DFT results

According to OFR2, LaPdSi (I41md) has a DOS within ~0.2 eV of EF of 0.603 states/eV per atom.
In experiments on unstrained Pd (Fm-3m), the plasma energy is 6.5 eV (crystalline, Drude fit) and the plasma energy is 5.5 eV. At the TPSS level, Pd (Fm-3m) (+1.5% biaxial strain in the (111) plane) shows a DOS within ~0.2 eV of EF of 2.209 states/eV per atom, a mean Fermi speed of 2.893 10⁵ m/s, a free-carrier plasma energy averaged over all directions of 7.202 eV, a bare in-plane plasma frequency ωp,ab of 7.017 eV, a ħω_p,c of 7.559 eV and an orientationally averaged ρλ figure of merit of 4.288 10⁻¹⁶ Ω m².
At the HSE level, InRh2Si (P4/mmm) (on the lattice of MgRh2Si) shows a DOS within ~0.2 eV of EF of 0.291 states/eV per atom and a mean Fermi speed of 6.015 10⁵ m/s.
According to AM05, Ag2ZnGeTe4 (I-42m) has a DOS within ~0.2 eV of EF of 0.115 states/eV per atom.
According to r2SCAN+rVV10, RhP (Pnma) has a DOS within ~0.2 eV of EF of 0.407 states/eV per atom.
According to HSE, ZrRuZn (P-62m) has a DOS within ~0.2 eV of EF of 0.592 states/eV per atom.
According to WC, Sc2HfN3 (P-3m1) has a DOS within ~0.2 eV of EF of 0.180 states/eV per atom.
According to r²SCAN, ZrGa2 (Cmcm) has a DOS within ~0.2 eV of EF of 0.537 states/eV per atom.
At the optPBE-vdW level, Co2AlSi2 (P-3m1) shows a DOS within ~0.2 eV of EF of 0.307 states/eV per atom.
At the GGA-PBEsol level, SrCu2GeSi (I4mm) (on the lattice of SrAg2GeSi) shows a DOS within ~0.2 eV of EF of 0.357 states/eV per atom, a free-carrier plasma energy averaged over all directions of 5.401 eV, a bare in-plane plasma frequency ωp,ab of 4.910 eV, a ħω_p,c of 6.268 eV, an orientationally averaged ρλ figure of merit of 13.60 10⁻¹⁶ Ω m² and a (ρλ)_ab of 15.47 10⁻¹⁶ Ω m².
According to SCAN+rVV10, BAl3Sb4 (R3m) has a DOS within ~0.2 eV of EF of 0.033 states/eV per atom.
At the AM05 level, V2Mn3Al (P4/mmm) (remark: doubtful) shows a DOS within ~0.2 eV of EF of 0.839 states/eV per atom, a spin polarisation near the Fermi level of -37.73 % and a maximum local spin moment of 1.965 Bohr magnetons.
According to r2SCAN+D3(BJ)-ATM, V5Al (Cmmm) has a DOS within ~0.2 eV of EF of 0.877 states/eV per atom.
According to LDA, TiIr (Cmmm) has a DOS within ~0.2 eV of EF of 0.798 states/eV per atom and a mean Fermi speed of 3.591 10⁵ m/s.
At the GGA-PBEsol level, Cu8PdPt (P4/m) (remark: doubtful) shows a DOS within ~0.2 eV of EF of 0.388 states/eV per atom.
According to vdW-DF2, Ir4Co (R-3m) has a DOS within ~0.2 eV of EF of 1.037 states/eV per atom, a spin polarisation near the Fermi level of -11.67 % and a maximum local spin moment of 1.532 Bohr magnetons.
According to LDA, fluorite-type PtSn2 (Fm-3m) has a DOS within ~0.2 eV of EF of 0.359 states/eV per atom and a mean Fermi speed of 8.797 10⁵ m/s.
According to SCAN, LaYMn2Rh2P4 (C222) has a DOS within ~0.2 eV of EF of 0.405 states/eV per atom.
At the HSE level, VMo (Imma) shows a DOS within ~0.2 eV of EF of 0.580 states/eV per atom and a mean Fermi speed of 5.986 10⁵ m/s.
According to r²SCAN, VCo3Al2 (P4/mmm) has a DOS within ~0.2 eV of EF of 0.574 states/eV per atom, a spin polarisation near the Fermi level of 76.93 % and a maximum local spin moment of 1.024 Bohr magnetons.
According to LDA (VWN), Ta2Si (I4/mcm) (-1.2% uniaxial strain along [100]) has a DOS within ~0.2 eV of EF of 0.570 states/eV per atom.
At the HISS level, HfZrCrMo3 (R3m) (remark: doubtful: the average over energy may be far from the value at the Fermi level itself, and can even change the other way) shows a DOS within ~0.2 eV of EF of 0.374 states/eV per atom.
According to GGA-PBEsol, VCr2 (I4/mmm) has a DOS within ~0.2 eV of EF of 0.490 states/eV per atom, a mean Fermi speed of 5.613 10⁵ m/s, an arithmetic mean of the Voigt and Reuss shear moduli of 112.4 GPa, a modulus of elasticity (Hill average) of 294.2 GPa, a second-order elastic constant C11 of 487.5 GPa and a second-order elastic constant C12 of 138.2 GPa.
At the MS-PBEl level, CaCo2Si2N (I4/mmm) shows a DOS within ~0.2 eV of EF of 0.581 states/eV per atom.